{"compound": "Cl substituting for Sc at the Σ5 (210)[001] symmetric tilt grain boundary in L12 Al3Sc", "system": "substituting on the most compressed Sc site, one solute atom per 1.12 nm²", "method": "DFT-r2SCAN", "remark": "not checked against measurements; the solute relaxes over 1 Å off that site", "segregation energy from a substitutional site in bulk Al3Sc (negative if bound) [eV]": -1.09}